Calculated properties

Calculations on Pb3S4Zn [Amm2] with DFT-PBEsol yield a reciprocal of the direction-averaged inverse hole effective mass of 0.222 m₀.
Calculations on Pb4S2Se3Sn [Imm2] with DFT-HSE06 (remark: doubtful) yield a reciprocal of the direction-averaged inverse hole effective mass of 0.118 m₀.
Calculations on BiSbNb2O8 [I-4] with DFT-PBEsol yield a reciprocal of the direction-averaged inverse hole effective mass of 1.575 m₀ and a highest zone-center phonon frequency of the computed cell of 759.7 cm⁻¹.
With WC, we obtain for F6SrTe [Fm-3m] a reciprocal of the direction-averaged inverse hole effective mass of 1.101 m₀.
Calculations on rock-salt OSr (P = 8 GPa) with DFT-r2SCAN (remark: doubtful) yield a reciprocal of the direction-averaged inverse hole effective mass of 0.846 m₀.
With r2SCAN+D3(BJ), we obtain for Na2SiSeO6 [R3] (remark: doubtful) a reciprocal of the direction-averaged inverse hole effective mass of 7.234 m₀.
With r2SCAN+D3(BJ), we obtain for S4TeZr [P2/m] a reciprocal of the direction-averaged inverse hole effective mass of 0.215 m₀.
With DFT-PBEsol, we obtain for Cu2GaS4Sc [I-4] (remark: doubtful) a reciprocal of the direction-averaged inverse hole effective mass of 2.612 m₀.
With vdW-DF-cx, we obtain for BaMg3O4 [Cmmm] a reciprocal of the direction-averaged inverse hole effective mass of 1.045 m₀.
With DFT-r2SCAN, we obtain for RbLiMg3O4 [Cm] (remark: doubtful) a reciprocal of the direction-averaged inverse hole effective mass of 1.974 m₀.
With DFT-PBEsol, we obtain for ordered CdGe0.5Si0.5As0.5P1.5 [P1] a reciprocal of the direction-averaged inverse hole effective mass of 0.188 m₀, a Voigt–Reuss–Hill shear modulus of 36.33 GPa, a polycrystalline Young's modulus (Hill) of 93.66 GPa, a highest zone-center phonon frequency of the computed cell of 456.5 cm⁻¹, a formation energy referenced to the I-4 phases of Cd2GeSiP4 and Cd2GeSiAs4 of 2.958 meV per atom and a ν_VRH of 0.289.
With DFT-r2SCAN, we obtain for InLiTe2 [P-3m1] a reciprocal of the direction-averaged inverse hole effective mass of 0.370 m₀.
Calculations on BiNbO4 [Cmc21] with optB86b-vdW yield a reciprocal of the direction-averaged inverse hole effective mass of 1.573 m₀.
With r2SCAN+D3(BJ), we obtain for ordered Bi2S0.5Se1.5Te [R3m] a reciprocal of the direction-averaged inverse hole effective mass of 0.480 m₀.
With DFT (LDA), we obtain for AuLaO3 [Ama2] a reciprocal of the direction-averaged inverse hole effective mass of 1.652 m₀.
With DFT-r2SCAN, we obtain for BrCl2I3Rb6 [C2] a reciprocal of the direction-averaged inverse hole effective mass of 1.562 m₀, a highest zone-center phonon frequency of the computed cell of 119.0 cm⁻¹ and a formation energy referenced to the Immm phases of Rb3ClBr2 and Rb3ClI2 of 3.421 meV per atom.
Calculations on beta-N4Sn3 with MVS (remark: doubtful) yield a reciprocal of the direction-averaged inverse hole effective mass of 2.543 m₀.
Calculations on MgZn4S4Se [Imm2] with DFT-PBEsol yield a reciprocal of the direction-averaged inverse hole effective mass of 0.435 m₀, a Voigt–Reuss–Hill shear modulus of 28.77 GPa, a polycrystalline Young's modulus (Hill) of 76.07 GPa, a ν_VRH of 0.322 and a longitudinal sound speed in the polycrystalline material of 5.232 km s⁻¹.
With r2SCAN+D4, we obtain for H5KNa2Zn [Immm] a reciprocal of the direction-averaged inverse hole effective mass of 0.516 m₀.
With r2SCAN+D3(BJ)-ATM, we obtain for LaMg2O6Ta [P21/c] (remark: doubtful) a reciprocal of the direction-averaged inverse hole effective mass of 1.058 m₀.
With DFT-PBEsol, we obtain for CdPbSeTe [P3m1] a reciprocal of the direction-averaged inverse hole effective mass of 0.601 m₀.
With DFT-r2SCAN, we obtain for Cu2ZnTiS2Se2 [Fmm2] a reciprocal of the direction-averaged inverse hole effective mass of 0.964 m₀.
With r2SCAN+D3(BJ), we obtain for N2SiZn [R3m] a reciprocal of the direction-averaged inverse hole effective mass of 0.691 m₀.
With SCAN, we obtain for wolframite-type MgMoO4 (remark: doubtful) a reciprocal of the direction-averaged inverse hole effective mass of 2.862 m₀.
With DFT-PBEsol, we obtain for MgCaSe2 [R3m] (remark: doubtful) a reciprocal of the direction-averaged inverse hole effective mass of 1.251 m₀.
Calculations on Na2PRb [Fm-3m] with DFT-r2SCAN yield a reciprocal of the direction-averaged inverse hole effective mass of 0.393 m₀.
With DFT-PBEsol, we obtain for Mg4TaNbN6 [C2] a reciprocal of the direction-averaged inverse hole effective mass of 0.620 m₀, a Voigt–Reuss–Hill shear modulus of 71.88 GPa, a polycrystalline Young's modulus (Hill) of 186.3 GPa, a highest zone-center phonon frequency of the computed cell of 791.3 cm⁻¹, a formation energy referenced to the C2/c phases of Mg2TaN3 and Mg2NbN3 of 0.126 meV per atom and a ν_VRH of 0.296.
Calculations on BiLiRhY [F-43m] with TM yield a reciprocal of the direction-averaged inverse hole effective mass of 0.258 m₀.
Calculations on ordered Mg0.8Cd0.2S0.2Se0.8 [Imm2] with r2SCAN+D3(BJ) yield a reciprocal of the direction-averaged inverse hole effective mass of 0.551 m₀.
With DFT (LDA), we obtain for HfInLiPt [F-43m] a reciprocal of the direction-averaged inverse hole effective mass of 0.599 m₀.
With r2SCAN+D3(BJ), we obtain for LiYOSe [R3m] (remark: doubtful) a reciprocal of the direction-averaged inverse hole effective mass of 0.565 m₀.
Calculations on AsCsP2Zn4 [P4/mmm] with mTASK yield a reciprocal of the direction-averaged inverse hole effective mass of 0.409 m₀.